DFT results

Formula & System & Functional & Remark & Result \\
\hline
α-cristobalite SiO2(101) with a single-silanol density of 4.9 nm⁻² & band of the Si-O stretch of OH bonded to Ga and Si (one mode per cell) at the reacting site before the step Ga-O-H* + HfCl4 → Ga-O-HfCl3* + HCl (earlier: GaMe3 binds at O-H and loses Me as CH4, then H2O replaces the grafted group's Me with OH, releasing CH4 (twice)), in-plane cell area of 1.6 nm² & GGA-PBEsol & not checked against measurements; another conformer than in r2SCAN+rVV10 & infrared band strength per cell for out-of-plane polarisation 3.9 km/mol \\
bare, unpassivated (101) surface of the anatase polymorph of TiO2 & B atom (bonded to 3 F, and to O of the surface) of intact adsorbed BF3, coverage 0.86 × 10¹⁴ cm⁻² & HSE06 ΔSCF on r²SCAN+rVV10 geometries & its lab check passed, but had no case like this & B 1s binding energy (referenced to the vacuum level of the adsorbate-free surface, calibrated to one measured line) 199.00 eV \\
4H-silicon carbide & F-P pair (F_i–P_Si), 4H polytype, charge +1, spin 1/2, on the quasi-cubic site of Si, about C1 symmetry, nucleus: C with 1 P at 1.80 Å and 3 Si at 1.89 to 1.93 Å, 2.65 Å from the atom with the most spin & DD-PBE0 on HSE06 geometries & this charge is never the stable one & ¹³C isotropic hyperfine parameter a_iso 14.9 MHz; dipolar part of the ¹³C hyperfine interaction, (A∥ − A_iso)/2 2.90 MHz; local spin population from Voronoi analysis 0.025 electrons \\
clean rutile GeO2(110) & ordered monolayer of the sulfonic acid C6H6O3S (R-SO3H → RSO3* + H*, R = phenyl, H* on a surface anion), 3.74 molecules per square nanometre, with 2 in the computational cell & rev-vdW-DF2 & this kind of calculation missed its lab check; sensitive to the slab's thickness; such changes were mostly too negative & coating-induced work function change Δφ from the vacuum level shift under flat-band conditions -2.44 eV \\
A-lanthanum(III) oxide & La-site Cu (Cu_La), charge +2, spin 1, about C1 symmetry, nucleus: La with 7 O at 2.33 to 2.77 Å, 2.75 Å from the atom with the most spin & PBEsol on HSE06 geometries & a lower, rearranged state exists; the isotropic part lacks core polarization & ¹³⁹La Fermi contact hyperfine coupling -8.23 MHz; ¹³⁹La dipolar hyperfine term A_dip (A∥ = A_iso + 2A_dip) 0.45 MHz \\
AlHI2(ads) → AlHI(ads) + I(ads) on Al-terminated D023-ZrAl3(110) & - & RPBE//rev-vdW-DF2 & - & forward activation barrier from the adsorbed reactant 0.15 eV; saddle-point energy with respect to the gaseous reactant -1.62 eV \\
gas-phase reaction Hf(CH3)2Cp2 + Si(OH)3(Si(OH)3) → Hf(Si(OH)3)(CH3)2Cp + Si(OH)3(cyclo[CHCHCHCHCH]) & second reactant: a molecular model of an oxygen vacancy, which is an Si-Si bond; surface modeled: silica & ωB97X-D3(BJ) & the new group bends back onto the metal, which a surface may not allow & r(Hf–Si) for the bond formed in the first product 2.68 Å; MBO(Hf–Si) for the new bond in the first product 0.78; Hirshfeld stockholder charge on the first product's hafnium atom 0.55 e \\
clean Si0.25Ge0.75(001)(2×1) & band of the rock of SiH3 bonded to Si (2 modes per cell) at the reacting site after the step Si2H6(g) → Si2H5* + H* (at the two atoms of one dimer (bare Si and bare Si)), in-plane cell area of 2.5 nm² & r²SCAN+rVV10 & not checked against measurements; the product may have lower forms & infrared band strength per cell for out-of-plane polarisation 4.6 km/mol \\
a-SiC:H with 42 at.% H (modeled as Si40C44H60) & reaction Si-C + H2S → Si-SH + H-C of one molecule with one Si-C bond, for a representative 1.86 Å bond between the Si under attack (bound to 1 H, 3 C) and the leaving-group C (bound to 4 Si, at 95°, 104° and 109° to the bond) & r²SCAN on r²SCAN+rVV10 geometries & not checked against measurements; the glass is a bond-switching model & pre-reactive complex energy relative to the separated reactants (free molecule and empty glass) 0.84 eV \\
sapphire (aluminium oxide) & Hf-Ca pair (Hf_Al–Ca_Al), charge +1, spin 1/2, about C1 symmetry, nucleus: O with 3 Al at 1.86 to 1.94 Å, 1 O at 2.12 Å and 1 Ca at 2.13 Å, 2.12 Å from the atom with the most spin & HSE & - & ¹⁷O hyperfine coupling (A_xx + A_yy + A_zz)/3 -71.7 MHz; ¹⁷O anisotropic HFCC A_aniso (A∥ = A_iso + 2A_aniso) -73.0 MHz; e²qQ/h for ¹⁷O -6.75 MHz; nuclear quadrupole coupling asymmetry η 0.26; local spin population from Voronoi analysis 0.436 electrons; s-projected spin magnetization within the atom's PAW sphere 0.012 electrons \\
m-hafnium dioxide & vacancy-Ti pair (Vac_O–Ti_Hf), 3-fold Hf-coordinated O site, mean distance 2.08 Å, total magnetic moment 1 μB for q = +1 and 2 μB for q = 0 & HISS & this method missed its lab check & (+/0) charge transition level above the VBM 4.77 eV; (+/0) charge transition level below the CBM 1.80 eV \\
reaction CpH* → cyclo[CCH2CHCHCH]* + H* on Hf/N-terminated HfN(100) & - & rev-vdW-DF2 & not checked against measurements & reaction energy relative to isolated adsorbed species, without coadsorbate interactions 0.70 eV \\
near-interface V_O, SiO2 on Si-strained Si0.75Ge0.25(001) & 2.0 Å into the amorphous SiO2 from interface 1, total charge +1, reaction: among the atoms of Si-H-Si, a step that breaks Si-H and forms Si-Si and O-H & HISS & one path at one site in one model; the products have a lower arrangement; not checked against measurements & reaction energy 1.12 eV \\
V_O plus 2 N replacing 2 neighboring O, near the a-Al2O3/a-InGaZnO4 heterointerface & 2.4 Å into the a-InGaZnO4 from interface 1 & HISS & one site in one model; shallow levels aren't counted; involves a charge at which two N have bonded as N2 or its anion; a nearby site is lower; a lower state of another sort isn't counted; the defect moves or rebonds away from this site; includes a wider rearrangement of the stack & stable charge state at the VBM of amorphous InGaZnO4 6 e \\
non-crystalline In–Ga–Zn oxide with [In]:[Ga]:[Zn] = 5:1:3 & In atom (bonded to 5 O; 3.89 Å from the defect) at an O vacancy (charge +2; the missing O was bonded to 2 In and 2 Zn; nearest metals Zn at 2.4 Å, In at 2.6 Å, Zn at 2.6 Å, In at 2.7 Å and In at 3.3 Å) & r²SCAN & such values missed their lab check, which had only other elements; a learned potential made the glass; includes a lasting rearrangement of the glass & nuclear quadrupole interaction constant C_Q(¹¹⁵In) -153 MHz; asymmetry parameter of the nuclear quadrupole interaction 0.51 \\
alpha-gallium(III) nitride & P-Ca pair (P_N–Ca_Ga), charge 0, spin 1/2, about C3v symmetry, nucleus: N with 3 Ga at 1.88 to 1.91 Å and 1 Ca at 2.18 Å, 3.56 Å from the atom with the most spin, mean of 3 alike & HSE & - & p contribution to the site's PAW-sphere spin magnetisation 0.011 electrons \\